C₈HfSi₇ (space group P3m1) by DFT-LDA -> lowest q = 0 optical phonon frequency ν_opt (minus sign if imaginary) -42.07 cm-1, average high-frequency dielectric constant 8.738, orientationally averaged refractive index in the long-wavelength limit 2.956
Ba2SnPbO6 (space group P4/mmm) by SevenNet-0 (machine-learned potential) -> lowest q = 0 optical phonon frequency ν_opt (minus sign if imaginary) -75.74 cm-1